DFT results

Pca2_1 HfO2 (111) slab in vacuum (5 cation layers), P ∥ c, 3 HCl(ads) per face, 45 Å² cell; r2SCAN+rVV10 (remark: not checked against measurements); mean metal–OH distance for OH bonded to 3 metal atoms at the positive polar face 2.31 Å; mean q_Bader of OH bound to 3 cations (P+ surface) -0.69 e